Calculated properties

When the [Hg(NH3)(H2O)5]²⁺ complex in water (octahedral, spin multiplicity 1) is calculated with ωB97M-V/SMD//B3LYP-D4 with 12 explicit outer waters, the total IAO charge on the outer water molecules is 0.50 e.
When [Pd(NH3)3(OH)]+ (solvent: water) (square-planar geometry, singlet state) is calculated with ωB97M-V/SMD//B3LYP-D4 with 12 explicit outer waters, the total IAO charge on the outer water molecules is 0.03 e.
When [CuBr(H2O)3] (solvent: water) (tetrahedral, S = 0) is calculated with ωB97M-V/SMD//B3LYP-D4 with 12 explicit outer waters, the total IAO charge on the outer water molecules is 0.07 e.
When the [Ga(C2H3O2)(H2O)5]²⁺ complex in water (octahedral, singlet, ligand bound by 1 carboxyl O; ligand, in any protonation state: acetate) is calculated with ωB97M-V/SMD//B3LYP-D4 with 12 explicit outer waters (remark: a structure keeps a stray imaginary mode), the total IAO charge on the outer water molecules is 0.75 e.
We ran ωB97M-V/SMD//B3LYP-D4 with 12 explicit outer waters on [CrCl2(OH)(H2O)3] (solvent: water) (octahedral coordination, spin quartet) and found that its total IAO charge on the outer water molecules is 0.19 e.
When [Ca(C2H6O7P2)(H2O)5] (solvent: water) (capped trigonal prismatic, singlet, ligand bound by 2 phosphoryl O, protonated at alcohol O and phosphoryl O ×2; ligand, in any protonation state: 1-hydroxyethane-1,1-diphosphonate) is calculated with ωB97M-V/SMD//B3LYP-D4 with 12 explicit outer waters, the total IAO charge on the outer water molecules is -0.03 e.
We ran ωB97M-V/SMD//B3LYP-D4 with 12 explicit outer waters on aqueous [BOF2(OH)]²⁻ (tetrahedral, singlet) and found that its total IAO charge on the outer water molecules is -0.56 e.
When aqueous [VOF(OH)2] (tetrahedral, singlet) is calculated with ωB97M-V/SMD//B3LYP-D4 with 12 explicit outer waters (remark: a species often fell apart among outer waters), the total IAO charge on the outer water molecules is 0.22 e.
We ran ωB97M-V/SMD//B3LYP-D4 with 12 explicit outer waters on the [Zn(C2H3N)(H2O)5]²⁺ complex in water (octahedral, singlet, ligand bound by 1 N; ligand, in any protonation state: acetonitrile) and found that its total IAO charge on the outer water molecules is 0.49 e.
We ran ωB97M-V/SMD//B3LYP-D4 with 12 explicit outer waters on [Pb(HO2)(H2O2)(OH)(H2O)] (solvent: water) (seesaw, singlet, ligand bound by 1 O and 1 OH, protonated at O ×2 and coordinated O; ligand, in any protonation state: peroxide) and found that its total IAO charge on the outer water molecules is -0.14 e.
When the [RuI(H2O)5]²⁺ complex in water (six-coordinate octahedral, total spin 1/2) is calculated with ωB97M-V/SMD//B3LYP-D4 with 12 explicit outer waters, the total IAO charge on the outer water molecules is 0.83 e.
When the aqueous [WOF5(OH)]²⁻ ion (seven-coordinate pentagonal bipyramid, singlet spin state) is calculated with ωB97M-V/SMD//B3LYP-D4 with 12 explicit outer waters, the total IAO charge on the outer water molecules is -0.33 e.